At the CCSD(T)//PBE0-D3(BJ) level, the gas-phase reaction Y(tBu)3 → YH(tBu)2 + Me2C=CH2 (remark: not checked against measurements) shows a molar enthalpy of reaction, Δ_rH_m, at 298 K of 93.1 kJ mol⁻¹. According to r2SCAN-D4//PBE0-D3(BJ), the gas-phase reaction Pb(OiPr)4 → Pb(OH)(OiPr)3 + propene (remark: not checked against measurements) has a molar enthalpy of reaction, Δ_rH_m, at 298 K of 74.5 kJ mol⁻¹. At the PW6B95-D3(BJ)//ωB97X-D3(BJ) level, the addition MoO2Br2(g) + HCHO(g) → Mo(HCOO)(OH)Br2(g) (remark: not checked against measurements) shows a H(products) − H(reactants) at 298 K of -52.1 kJ mol⁻¹. At the CCSD(T)//PBE0-D3(BJ) level, the gas-phase reaction IrF6 + NH3 → IrF5(NH2) + HF (remark: not checked against measurements; a ground state's spin is unsure; the program warned about an electronic state) shows a molar enthalpy of reaction, Δ_rH_m, at 298 K of -80.9 kJ mol⁻¹. At the r2SCAN+rVV10//PBE0-D3(BJ) level, the gas-phase reaction WF3 → WF2 + F (remark: spin-orbit coupling is treated only roughly; a ground state's spin is unsure) shows a 298 K enthalpy of reaction of 577.0 kJ mol⁻¹. According to PBE0-D3(BJ), the gas-phase reaction AlH2(hfac) → AlH(hfac) + H (hfac: hexafluoroacetylacetonate) (remark: not checked against measurements) has a 298 K enthalpy of reaction of 256.4 kJ mol⁻¹ and a ΔS_rxn (298 K, 1 bar) of 106 J/(mol K). According to ωB97M-V//ωB97X-D3(BJ), the homogeneous gas-phase protolytic reaction between SiHCl3 and HI producing SiCl3I and H2 has a H(products) − H(reactants) at 298 K of -53.8 kJ mol⁻¹, a ΔG of reaction at 100 °C and 1 bar of -43.4 kJ mol⁻¹, a ΔG of reaction at 200 °C and 1 bar of -40.8 kJ mol⁻¹, a ΔG of reaction at 300 °C and 1 bar of -38.4 kJ mol⁻¹ and a ΔG of reaction at 400 °C and 1 bar of -36.2 kJ mol⁻¹. According to r2SCAN-D4//PBE0-D3(BJ), the gas-phase reaction IrCl(PF3)2 + NH3 → Ir(NH2)(PF3)2 + HCl (remark: not checked against measurements) has a molar enthalpy of reaction, Δ_rH_m, at 298 K of 55.3 kJ mol⁻¹.